At the DD-PBE0 on HSE06 geometries level, gallium substituting for zirconium adjacent to germanium substituting for zirconium in monoclinic ZrO<sub>2</sub> (charge 0, spin 1/2, about C1 symmetry, nucleus: Zr with 7 O at 2.04 to 2.37 Å, 4.83 Å from the atom with the most spin) (remark: a lower, rearranged state exists; the isotropic part lacks core polarization) shows an anisotropic component (A∥ − A<sub>iso</sub>)/2 of the ⁹¹Zr hyperfine tensor of -0.21 MHz.